Simulation summary

Calculations on LuSeCl [F-43m] with DFT-HSE06 yield a mass per unit volume of 6.483 g/cm^3, an average nearest-neighbor distance ⟨d<sub>NN</sub>⟩ of 2.887 Å, a length of lattice vector a of 6.668 Å and a ⟨d<sub>NN</sub>⟩ (Lu site, 8-fold coordination) of 2.887 Å.

With DFT-r2SCAN, we obtain for Na<sub>5</sub>NCl<sub>2</sub> [R-3m] a mass per unit volume of 1.999 g/cm^3, an average nearest-neighbor distance ⟨d<sub>NN</sub>⟩ of 2.573 Å, a length of lattice vector a of 4.233 Å, a c-axis lattice parameter of 32.10 Å and a mean radius of the first coordination shell around the sodium site of 2.621 Å.

With DFT-r2SCAN, we obtain for Sc<sub>4</sub>Rh<sub>4</sub>TeS<sub>3</sub> [P-43m] a mass per unit volume of 6.242 g/cm^3, an average nearest-neighbor distance ⟨d<sub>NN</sub>⟩ of 2.586 Å, a length of lattice vector a of 6.008 Å, an average bond length from Te to its 4 closest atoms of 2.648 Å and an average bond length from S to its 4 closest atoms of 2.586 Å.

Calculations on CuBi<sub>2</sub>ReO<sub>6</sub> [C2/m] with DFT-r2SCAN yield a mass per unit volume of 9.513 g/cm^3, an average nearest-neighbor distance ⟨d<sub>NN</sub>⟩ of 2.038 Å, a lattice constant b of 5.419 Å and a ⟨d<sub>NN</sub>⟩ (Re site, 6-fold coordination) of 1.980 Å.

With DFT-PBEsol, we obtain for CsRbAu<sub>2</sub>Br<sub>2</sub>F<sub>4</sub> [Cm] a mass per unit volume of 5.144 g/cm^3, an average nearest-neighbor distance ⟨d<sub>NN</sub>⟩ of 2.283 Å, a lattice constant b of 6.559 Å, a c-axis lattice parameter of 8.879 Å, a conventional unit cell angle β of 111.5 deg and a mean radius of the first coordination shell around the bromine site of 2.383 Å.

Calculations on Ti<sub>3</sub>Se<sub>4</sub>Te<sub>2</sub> [P3m1] with r2SCAN+D3(BJ) yield a mass per unit volume of 5.585 g/cm^3, an average nearest-neighbor distance ⟨d<sub>NN</sub>⟩ of 2.591 Å, a length of lattice vector a of 3.607 Å, a c-axis lattice parameter of 18.86 Å and a ⟨d<sub>NN</sub>⟩ (Ti site, 6-fold coordination) of 2.619 Å.

With DFT-PBEsol, we obtain for PdBaAs [P-6m2] a mass per unit volume of 6.983 g/cm^3, an average nearest-neighbor distance ⟨d<sub>NN</sub>⟩ of 2.803 Å, a length of lattice vector a of 4.317 Å, a c-axis lattice parameter of 4.694 Å and a ⟨d<sub>NN</sub>⟩ (Pd site, 3-fold coordination) of 2.493 Å.

Calculations on Lu<sub>2</sub>SiSe [R-3m] with DFT-r2SCAN yield a mass per unit volume of 8.235 g/cm^3, an average nearest-neighbor distance ⟨d<sub>NN</sub>⟩ of 2.813 Å, a length of lattice vector a of 4.005 Å, a c-axis lattice parameter of 19.90 Å and a ⟨d<sub>NN</sub>⟩ (Lu site, 6-fold coordination) of 2.847 Å.

Calculations on FrLiS [Cmcm] with DFT-r2SCAN yield a mass per unit volume of 3.952 g/cm^3, an average nearest-neighbor distance ⟨d<sub>NN</sub>⟩ of 2.654 Å, a length of lattice vector a of 5.281 Å, a lattice constant b of 15.63 Å, a c-axis lattice parameter of 5.336 Å and a ⟨d<sub>NN</sub>⟩ (Li site, 2-fold coordination) of 2.218 Å.

Calculations on B2 IrAl [Pm-3m] (-2.25% uniaxial strain along [001]) with DFT-r2SCAN yield a mass per unit volume of 13.70 g/cm^3, an average nearest-neighbor distance ⟨d<sub>NN</sub>⟩ of 2.584 Å, a min. Ir–1NN distance of 2.584 Å, a first-shell Ir bond distance (max.) of 2.584 Å and a mean ε<sub>trans</sub> of 0.675 %. Experimentally, unstrained IrAl (Pm-3m) has a density of 13.709 g/cm³ (X-ray).

Calculations on Sr<sub>2</sub>CuS<sub>3</sub> [Immm] with DFT-r2SCAN yield a mass per unit volume of 3.923 g/cm^3, an average nearest-neighbor distance ⟨d<sub>NN</sub>⟩ of 2.535 Å, a length of lattice vector a of 4.066 Å, a lattice constant b of 4.664 Å, a c-axis lattice parameter of 14.95 Å and a ⟨d<sub>NN</sub>⟩ (Sr site, 7-fold coordination) of 3.048 Å.

Calculations on α′-CoFe (+2.4% isotropic strain within the (110) plane) with DFT-r2SCAN yield a mass per unit volume of 8.065 g/cm^3, an average nearest-neighbor distance ⟨d<sub>NN</sub>⟩ of 2.455 Å, a min. Co–1NN distance of 2.455 Å, a first-shell Co bond distance (max.) of 2.517 Å and a lattice strain perpendicular to the (110) planes of -1.393 %. Experiment gives unstrained CoFe (wairauite, Pm-3m) a density of 8.2 g/cm³.

With DFT-r2SCAN, we obtain for Sr<sub>2</sub>IrZnC [P4/mmm] a mass per unit volume of 6.375 g/cm^3, an average nearest-neighbor distance ⟨d<sub>NN</sub>⟩ of 2.538 Å, a length of lattice vector a of 5.482 Å, a c-axis lattice parameter of 3.856 Å and a ⟨d<sub>NN</sub>⟩ (Zn site, 8-fold coordination) of 3.351 Å.

With DFT-r2SCAN, we obtain for Sc5Ir [C2/m] a mass per unit volume of 5.205 g/cm^3, an average nearest-neighbor distance ⟨d<sub>NN</sub>⟩ of 2.824 Å, a length of lattice vector a of 11.17 Å, a lattice constant b of 3.359 Å, a c-axis lattice parameter of 7.646 Å and a conventional unit cell angle β of 111.9 deg.

Calculations on Fe<sub>6</sub>CoNi<sub>3</sub> [Amm2] with DFT-PBEsol yield a mass per unit volume of 8.776 g/cm^3, an average nearest-neighbor distance ⟨d<sub>NN</sub>⟩ of 2.456 Å, a length of lattice vector a of 3.479 Å, a lattice constant b of 3.466 Å, a c-axis lattice parameter of 17.89 Å and an average bond length from Co to its 8 closest atoms of 2.460 Å.

With DFT-r2SCAN, we obtain for Fe3CoB2 [Fmm2] a mass per unit volume of 7.638 g/cm^3, an average nearest-neighbor distance ⟨d<sub>NN</sub>⟩ of 2.140 Å, a length of lattice vector a of 4.193 Å, a lattice constant b of 7.172 Å, a c-axis lattice parameter of 7.174 Å and an average bond length from Fe to its 15 closest atoms of 2.489 Å.